{"formula": "Si (silicon)", "case": "substitutional calcium, off-site Ca, q = +1, total spin moment 1 μB", "xc": "r2SCAN + T-matrix", "remark": "not checked against measurements; leaves out scattering by the defect's spin or reorientation; rough, as its spin state depends on the k-points; rough, as an atom is too loosely held to be harmonic; its structure depends on the supercell's size", "phonon frequency at the scattering resonance [THz]": 1.3}
{"formula": "zinc-blende InAs", "sg": "F-43m", "case": "interstitial Li, charge +1", "xc": "PBEsol (partly with r2SCAN force constants) + T-matrix", "remark": "not checked against measurements; the defect's scattering is probably a little low; a weak resonance can come from the cell's size; the host's gap nearly or wholly closes in this functional", "phonon frequency at the scattering resonance [THz]": 2.2}
{"formula": "cubic boron phosphide", "case": "nickel interstitial, neutral charge state", "xc": "HSE06 (partly with r2SCAN force constants) + T-matrix", "remark": "not checked against measurements", "phonon frequency at the scattering resonance [THz]": 2.8}
{"formula": "3C-silicon carbide", "sg": "F-43m", "case": "copper interstitial, defect charge of +1", "xc": "PBEsol (partly with r2SCAN force constants) + T-matrix", "remark": "not checked against measurements; the defect's scattering is probably a little low; a weak resonance can come from the cell's size", "phonon frequency at the scattering resonance [THz]": 4.7}
{"formula": "zinc-blende boron arsenide", "case": "iron replacing boron, uncharged, spin magnetic moment 1 μB", "xc": "r2SCAN + T-matrix", "remark": "not checked against measurements; leaves out scattering by the defect's spin or reorientation; rough, as its spin state depends on the k-points", "phonon frequency at the scattering resonance [THz]": 1.7}
{"formula": "BN", "sg": "F-43m", "case": "Ge on B's site, charge +1", "xc": "r2SCAN + T-matrix", "remark": "not checked against measurements; the defect's scattering is probably a little low; a weak resonance can come from the cell's size", "phonon frequency at the scattering resonance [THz]": 7.7}
{"formula": "C", "sg": "Fd-3m", "case": "Se on C's site, charge +2", "xc": "r2SCAN + T-matrix", "remark": "not checked against measurements", "phonon frequency at the scattering resonance [THz]": 8.9}
{"formula": "wurtzite beryllia", "case": "arsenic replacing oxygen, defect charge of -1", "xc": "HSE06 (partly with r2SCAN force constants) + T-matrix", "remark": "not checked against measurements; the defect's scattering is probably a little low; a weak resonance can come from the cell's size; the change in the bonds probably reaches beyond the atoms calculated", "phonon frequency at the scattering resonance [THz]": 5.2}
{"formula": "GaN (gallium(III) nitride)", "case": "silicon replacing gallium, defect charge of +1", "xc": "r2SCAN + T-matrix", "remark": "not checked against measurements; the defect's scattering is probably a little low; a weak resonance can come from the cell's size", "phonon frequency at the scattering resonance [THz]": 7.6}
{"formula": "rutile stannic oxide", "sg": "P4_2/mnm", "case": "vanadium replacing tin, defect charge of +1", "xc": "PBEsol (partly with r2SCAN force constants) + T-matrix", "remark": "not checked against measurements; the defect's scattering is probably a little low; a weak resonance can come from the cell's size; the change in the bonds probably reaches beyond the atoms calculated", "phonon frequency at the scattering resonance [THz]": 1.8}
{"formula": "GaAs (gallium(III) arsenide)", "case": "hydrogen interstitial, defect charge of +1", "xc": "PBEsol (partly with r2SCAN force constants) + T-matrix", "remark": "not checked against measurements; the defect's scattering is probably a little low; a weak resonance can come from the cell's size; from a small supercell, whose images affect the defect strongly; rough, as an atom is too loosely held to be harmonic", "phonon frequency at the scattering resonance [THz]": 1.4}
{"formula": "AlN (aluminum nitride)", "case": "chromium replacing aluminum, net charge: +1, number of unpaired electrons: 2", "xc": "r2SCAN + T-matrix", "remark": "not checked against measurements; the defect's scattering is probably a little low; a weak resonance can come from the cell's size; leaves out scattering by the defect's spin or reorientation", "phonon frequency at the scattering resonance [THz]": 5.7}
{"formula": "ZnInGaO4", "sg": "R3m", "case": "Ti on Zn's site, ordered model, charge +2", "xc": "HSE06 (partly with r2SCAN force constants) + T-matrix", "remark": "not checked against measurements; the defect's scattering is probably a little low; a weak resonance can come from the cell's size; the real, disordered material conducts heat much less well", "phonon frequency at the scattering resonance [THz]": 2.3}
{"formula": "AlAs (aluminum arsenide)", "case": "hydrogen interstitial, defect charge of -1", "xc": "HSE06 (partly with r2SCAN force constants) + T-matrix", "remark": "not checked against measurements; the defect's scattering is probably a little low; a weak resonance can come from the cell's size", "phonon frequency at the scattering resonance [THz]": 2.0}
{"formula": "InP (indium(III) phosphide)", "case": "vacancy on the P sublattice, defect charge of +1", "xc": "PBEsol (partly with r2SCAN force constants) + T-matrix", "remark": "not checked against measurements; the defect's scattering is probably a little low; a weak resonance can come from the cell's size; a lower structure may have been missed; this charge state may not be the stable one; rough, as an atom is too loosely held to be harmonic", "phonon frequency at the scattering resonance [THz]": 0.86}
{"formula": "α-Al2O3", "sg": "R-3c", "case": "interstitial F, charge -1", "xc": "PBEsol (partly with r2SCAN force constants) + T-matrix", "remark": "not checked against measurements; the defect's scattering is probably a little low; a weak resonance can come from the cell's size", "phonon frequency at the scattering resonance [THz]": 5.1}